With r2SCAN meta-GGA, we obtain for the (0001) facet of Zn₃CdMg₂Sr₃Sb₆ (#156) a surface energy of 0.34 J/m2.
Calculations on Al₂Ni₂O₇ (#12) with r2SCAN meta-GGA yield a bulk modulus of 94 GPa.
Calculations on 1T-tin(IV) sulfide (carriers: electrons) with PBEsol, with HSE06's band energies yield an electron mobility from full matrix elements, along the best axis of 100 cm²/(V s), an electron mobility in the basal plane of 100 cm²/(V s), a weighted electron mobility, the mobility times the density-of-states mass to the power 3/2 of 180 cm²/(V s), a momentum relaxation time of electrons of 21 fs, a size of the Seebeck coefficient with 10¹⁸ electrons per cm³, by that model of 480 μV/K and an electrons' density-of-states mass on HSE06's bands of 1.53 mₑ.
With r2SCAN+rVV10, we obtain for the (201) facet of magnesium ditelluride (#58) a surface energy of 0.50 J/m2.
With r2SCAN meta-GGA, we obtain for the (101̄3) facet of Bi₂Mn₃Sb (#194) a surface energy of 0.69 J/m2.
With r2SCAN meta-GGA, we obtain for IrScBa₂O₆ (#225) a density of 7.47 g/cm³, an energy above competing phases of -76 meV/atom, a cohesive energy of 5.87 eV/atom and a states at Fermi level of 0.28 per eV per atom.
With Boltzmann equation in PET-MAD, on a structure that the potential relaxed and DFT didn't, we obtain for Bi3SbO7 (P-1) (temperature: 300) a mean lattice thermal conductivity at 300 K by the Boltzmann equation in a learned potential of 1.33 W/(m K), a lattice thermal conductivity in its best direction at 300 K by the Boltzmann equation in a learned potential of 1.77 W/(m K), a lattice thermal conductivity in its worst direction at 300 K by the Boltzmann equation in a learned potential of 0.91 W/(m K), a ratio of the best direction's lattice thermal conductivity to the worst's at 300 K by the Boltzmann equation in a learned potential of 1.95, a mean lattice thermal conductivity with one isotope of each element at 300 K by the Boltzmann equation in a learned potential of 1.33 W/(m K) and a mean width of the phonons, as a share of their frequency, at 300 K by the Boltzmann equation in a learned potential of 5.42 %.
With HSE06 hybrid DFT, we obtain for SnBeTe₂ (#156) a theoretical least direct gap of 1.45 eV.